DFT results

[HSE06 ΔSCF on r²SCAN+rVV10 geometries] Si₀.₅Ge₀.₅(100) passivated with OH on the Si end and H on the Ge end of every dimer, switching sides from one dimer to the next in the row, Xe atom (no bond to the surface) of reacted XeF2 (split into Xe (with no bond to the surface), F (on Ge) and F (on Si)), coverage 0.82 per nm² (remark: not checked against measurements; one random arrangement of the alloy; other products may be lower): Xe 3d5/2 CLS relative to Xe coordinated to 2 F in an isolated XeF₂ molecule = -4.49 eV